Calculated properties

## Zn2ZrO4 (Pmn21, No. 31)
r²SCAN results
volume: 12.2 Å³/atom